- dissociation of adsorbed CH<sub>3</sub>CH<sub>2</sub>C into CH<sub>3</sub>CHC* and H* on Al-terminated ZrAl<sub>3</sub>(110) (D0₂₃ structure): rev-vdW-DF2 (remark: not checked against measurements) Δ<sub>r</sub>E for separately adsorbed species 0.04 eV
- Si(100)-(2×1) surface with every surface dimer terminated by one F per atom, etch step F(g) → F (on its neighbour Si), with none of the surface's bonds parted (the first reaction of F• near the C-Si back bond of (*Si)2(*SiF)CF; C in place of the reacting Si atom), 1.18 nm² slab cell: rev-vdW-DF2//r²SCAN+rVV10 (remark: not checked against measurements; a structure isn't fully relaxed; its electronic state is in doubt) E(product) − E(separated reactants) -3.76 eV
- step AlF(ad) + H(ad) → Al(ad) + HF(ad) on the Al termination of Ni<sub>2</sub>Al<sub>3</sub>(10-11): rev-vdW-DF2 (remark: this method puts whole depositions too far uphill) Δ<sub>r</sub>E for separately adsorbed species 1.93 eV
- glassy Zn<sub>2</sub>SiO<sub>4</sub>, reaction Si-O + NH3 → Si-NH2 + H-O of one molecule with one Si-O bond, minimum over the sampled bonds of this type: PBE0-D3(BJ) on r²SCAN+rVV10 geometries (remark: the same calculation in r2SCAN+rVV10 missed its lab check on reaction energies; a learned potential made the glass; the search is unsure in glasses with a metal) reaction energy relative to the gas-phase molecule and the pristine glass (negative = exothermic) -0.32 eV
- the reaction Cu(hfac)(vtms)* → Cu(CF3C(O)CC(CF3)O)(vtms)* + H* on Al/Cu-terminated η2-CuAl(001) (axes b < c < a), hfac: hexafluoroacetylacetonate, vtms: vinyltrimethylsilane, SiC5H12: r²SCAN+rVV10//rev-vdW-DF2 (remark: this method puts whole depositions too far uphill) Δ<sub>r</sub>E for separately adsorbed species 1.18 eV
- CHOH* dissociation to HCO* + H* over ε-TaN(10-11) with N termination: RPBE//rev-vdW-DF2 (remark: not checked against measurements) Δ<sub>r</sub>E for separately adsorbed species -1.78 eV
- cyclo[CH<sub>2</sub>CH<sub>2</sub>CH<sub>2</sub>CH<sub>2</sub>CH<sub>2</sub>](ads) → cyclo[CH<sub>2</sub>CH<sub>2</sub>CH<sub>2</sub>CH<sub>2</sub>CH](ads) + H(ads) over Al/Cu-terminated θ-CuAl<sub>2</sub>(101): rev-vdW-DF2 (remark: not checked against measurements) Δ<sub>r</sub>E for separately adsorbed species 0.21 eV
- amorphous Si<sub>2</sub>N<sub>2</sub>O surface with 1.7 NH<sub>2</sub>/nm², 3.4 OH/nm² and 3.4 NH/nm², etch step (*N)(*O)2Si(OH) + H2O(g) → (*N)(*O)Si(OH)2 + *OH (H2O breaking the Si-O back bond, with a neighbouring group of the surface as the proton's relay), Si site with initial Si-O bond lengths of 1.62, 1.63 and 1.63 Å and Si-N of 1.71 Å, cleavage of the 1.63 Å bond, 1.18 nm² surface cell: HSE06-D3(BJ)//r²SCAN+rVV10 (remark: not checked against measurements; its edge-sharing tetrahedra may be unusually reactive; one patch of a glass that a learned potential made; one site of one small amorphous model; the surface is metastable, as it has a lower form) E(product) − E(separated reactants) 0.15 eV
- the reaction HN(CH3)2* → N(CH3)2* + H* on Pt(111): optB88-vdW//rev-vdW-DF2 (remark: not checked against measurements) Δ<sub>r</sub>E for separately adsorbed species 0.74 eV
- SiH<sub>3</sub>SiH<sub>2</sub>* → SiH<sub>3</sub>* + SiH<sub>2</sub>* on the Ni/Si-terminated NiSi(010) surface (b < a < c): r²SCAN+rVV10//rev-vdW-DF2 (remark: not checked against measurements; a pose with a barely broken bond is lower) Δ<sub>r</sub>E for separately adsorbed species -0.46 eV
- the reaction cyclo[CH2CH2CH2CH2CH2CH2]* → cyclo[CH2CH2CH2CH2CH2CH]* + H* on Rh(100): optB88-vdW//rev-vdW-DF2 (remark: not checked against measurements) Δ<sub>r</sub>E for separately adsorbed species 0.04 eV
- (100) germanium with a 2×1 dimer reconstruction and every dimer atom singly H-terminated, etch step (*Ge)2(*GeH)GeH + Br(g) → (*Ge)2(*GeH)Ge• + HBr(g) (Br• taking H), A<sub>cell</sub> = 1.28 nm²: HSE06-D3(BJ)//r²SCAN+rVV10 with a ωB97M-V cluster correction (remark: not checked against measurements; the path is probably at a poor site; without the halogen atom's spin-orbit coupling) reaction energy from separated reactants to separated products -0.70 eV, final-state energy relative to the separated reactants (products still adsorbed) -0.92 eV
- Cl-covered Ge(001)-2×1, reaction Ge2H6(g) + Cl* → GeH3* + GeH3Cl(g) (exchange with a surface group; the two bonds swap partners) at a surface Sn atom next to Ge, in-plane supercell area 2.56 nm²: rev-vdW-DF2//r²SCAN+rVV10 (remark: not checked against measurements; other bonds change too) reaction energy from separated reactants to separated products -0.35 eV, reaction energy excluding product desorption (separated reactants to adsorbed products) -0.41 eV, desorption energy E<sub>des</sub> (gaseous product) 0.06 eV
- α-cristobalite SiO<sub>2</sub>(101) slab with 4.9 single Si–OH groups per square nanometer of surface, reaction O-Zr(C5H5)(NMe2)2* + H2 → O-ZrH(C5H5)(NMe2)* + HNMe2 (co-reactant's ligand exchange; following O-H* + ZrCp(NMe2)3 → O-Zr(C5H5)(NMe2)2* + HNMe2; the grafted Zr is bonded to one O of the surface), A<sub>cell</sub> = 1.63 nm²: rev-vdW-DF2//r²SCAN+rVV10 (remark: not checked against measurements; other bonds change too) reaction energy from separated reactants to separated products -0.22 eV, energy change on going from infinitely separated reactants to surface-bound products, before any desorb 0.00 eV
- reaction SiH<sub>3</sub>CH<sub>3</sub>* → CH<sub>3</sub>* + SiH<sub>3</sub>* on Si-terminated NiSi<sub>2</sub>(111) whose surface already holds 1.7 PF<sub>3</sub> per nm², slab cell with a surface area of 1.15 nm²: RPBE//rev-vdW-DF2 (remark: not checked against measurements; an adsorbed state may be short-lived) Δ<sub>r</sub>E for separately adsorbed species -0.84 eV
- reaction Co(iPr-dad)* → Co* + iPr-dad* on Co/Si-terminated CoSi2(110), iPr-dad: 1,4-diisopropyl-1,4-diazabutadiene: optB88-vdW//rev-vdW-DF2 (remark: this method puts whole depositions too far uphill) Δ<sub>r</sub>E for separately adsorbed species -0.29 eV
- CO<sub>2</sub>* → CO* + O* on the Al-terminated NiAl(100) surface: rev-vdW-DF2 (remark: not checked against measurements) Δ<sub>r</sub>E for separately adsorbed species -0.75 eV
- the reaction CH3CH2OH* → CH3CH2O* + H* on Ru(0001) precovered with 1.3 dmpd per nm², 1.59 nm² cell, dmpd: 2,4-dimethylpentadienyl: rev-vdW-DF2 (remark: not checked against measurements) Δ<sub>r</sub>E for separately adsorbed species -0.66 eV
- the reaction CHCHCHC* → CCHCHC* + H* on Al/Ru-terminated RuAl(110): optB88-vdW//rev-vdW-DF2 (remark: not checked against measurements) Δ<sub>r</sub>E for separately adsorbed species -0.35 eV
- H<sub>2</sub>* + O* → OH* + H* on an Si-terminated Mo<sub>5</sub>Si<sub>3</sub>(110) slab: rev-vdW-DF2 (remark: not checked against measurements) Δ<sub>r</sub>E for separately adsorbed species -0.30 eV
- MoOCl<sub>4</sub>(ads) → MoOCl<sub>3</sub>(ads) + Cl(ads) on Mo(110) at a Cl precoverage of 8.0 nm⁻², slab cell with a surface area of 1.12 nm²: RPBE//rev-vdW-DF2 (remark: this method puts whole depositions too far uphill; the layer rearranges into a higher form than its reference, and a lower one may exist; an adsorbed state may be short-lived) Δ<sub>r</sub>E for separately adsorbed species 0.72 eV
- step in which adsorbed cyclo[C(CH<sub>3</sub>)(SiH<sub>3</sub>)CHCHCHCH] gives up H to the Si-terminated ZrSi<sub>2</sub>(021) surface (axes c < a < b), leaving cyclo[C(CH<sub>3</sub>)(SiH<sub>2</sub>)CHCHCHCH]*: rev-vdW-DF2 (remark: not checked against measurements) Δ<sub>r</sub>E for separately adsorbed species -0.88 eV
- the reaction cyclo[CH(SiI2)CHCHCHCH]* → (Cp)* + SiI2* on Si/Ti-terminated C54-TiSi2(131) (axes a < b < c): rev-vdW-DF2 (remark: not checked against measurements) Δ<sub>r</sub>E for separately adsorbed species -0.70 eV
- the reaction SiH2I2* → SiH2I* + I* on Si-terminated tetragonal MoSi2(112) precovered with 5.6 I per nm², 1.24 nm² cell: r²SCAN+rVV10//rev-vdW-DF2 (remark: not checked against measurements; the surface itself rearranges; the layer rearranges into a higher form than its reference, and a lower one may exist; an adsorbed state may be short-lived; the search may have missed a lower arrangement of the layer) Δ<sub>r</sub>E for separately adsorbed species 0.36 eV
- H<sub>2</sub>O* dissociation to OH* + H* on PF<sub>3</sub>/Ir(111) with 2.9 PF<sub>3</sub> species/nm², slab cell with a surface area of 1.03 nm²: optB88-vdW//rev-vdW-DF2 (remark: not checked against measurements) Δ<sub>r</sub>E for separately adsorbed species 0.28 eV
- (110)-oriented InAs with a clean surface, etch step (*As)(*AsH)(*F)InF2 → the surface without it + InF3(g) (InF3 leaving; once the site has reacted with 3 HF), 1.57 nm² slab cell: r²SCAN+rVV10 (remark: not checked against measurements; it's only for a move to another site) reaction energy to the adsorbed products, before desorption 0.27 eV
- amorphous Si4O5N2, reaction Si-O + H2 → Si-H + H-O of one molecule with one Si-O bond, lowest found in a search over such bonds: r²SCAN+rVV10 (remark: this method missed its lab check on reaction energies; a learned potential made the glass) reaction energy relative to the gas-phase molecule and the pristine glass (negative = exothermic) -0.19 eV
- (111)B-oriented GaAs with a clean 2×2 surface, reaction H2S(g) → SH* + H* (dissociative adsorption) at two atoms of one trimer (bare As and bare As), in-plane supercell area 1.66 nm²: r²SCAN+rVV10 (remark: not checked against measurements; other bonds change too) energy of the product relative to the separated reactants 1.26 eV
- HF* → F* + H* step on Al-terminated Al<sub>3</sub>Ti(110) carrying a preadsorbed fluorine density of 15.0 per nm², slab cell with a surface area of 1.4 nm²: optB88-vdW//rev-vdW-DF2 (remark: not checked against measurements; the surface itself rearranges; the layer rearranges into a lower form than its reference; the layer rearranges into a higher form than its reference, and a lower one may exist; an adsorbed state may be short-lived; the layer has a lower arrangement that the search missed; may include a further rebuilding of the surface) Δ<sub>r</sub>E for separately adsorbed species -1.74 eV
- amorphous SiC:H dielectric whose H atomic fraction is 42% (represented by Si<sub>40</sub>C<sub>44</sub>H<sub>60</sub>), reaction Si-CH3 + CH3OH → Si-OCH3 + CH4 of one molecule with one Si-CH3 bond, a single bond of length 1.85 Å selected for low TS energy, target Si bound to 4 C, departing C bound to 3 H plus 1 Si at 105°, 111° and 116° from the bond: rev-vdW-DF2 on r²SCAN+rVV10 geometries (remark: the same calculation in r2SCAN+rVV10 missed its lab check on reaction energies; the glass is a bond-switching model) reaction energy (relative to the gas-phase molecule and pristine glass, by-product in the gas phase, negative if exothermic) -1.19 eV
- SiCl<sub>4</sub>* → SiCl<sub>3</sub>* + Cl* on N-precovered, Si-terminated Mo<sub>3</sub>Si(110) (11.8 N/nm²), slab cell with a surface area of 1.35 nm²: r²SCAN+rVV10//rev-vdW-DF2 (remark: not checked against measurements; the surface itself rearranges; the layer rearranges into a lower form than its reference; the layer rearranges into a higher form than its reference, and a lower one may exist; the layer has a lower arrangement that the search missed; may include a further rebuilding of the surface) Δ<sub>r</sub>E for separately adsorbed species -1.98 eV
- α-AlF3(01-12) at its sixfold site, ligand transfer F* + AlCl(CH3)2 → CH3* + AlFCl(CH3), which hands CH3 to a top Al atom (originally bonded to 6 F; already with 1 CH3 in place of as many F), 1.92 nm² cell: ωB97M-V//r²SCAN+rVV10 (remark: not checked against measurements; the product has a lower form) reaction energy from the separated reactants to the separated products 2.12 eV, desorption energy of the product molecule 2.61 eV